Calculated properties

Task: estimate the r²SCAN result for Na2MnGe2S6 in Cc.
Answer: ΔE_hull 1 meV atom⁻¹, cohesive energy E_c 3.68 eV/atom and volumetric mass density 2.79 g/cc

Task: estimate the r²SCAN result for CuSrF5 in C2/c, monoclinic.
Answer: average Bader volume per Sr atom 16.8 Å^3, average Bader volume per Cu atom 7.1 Å^3 and average Bader volume per F atom 16.2 Å^3